Calculated properties

Crystal & Space group & System & Method & Volume per atom [Å³ per atom] \\
\hline
SnGe3Si8 & P3m1 & uniaxially strained by +1% along [0001] & SevenNet-l3i5 (machine-learned potential) & 22.4 \\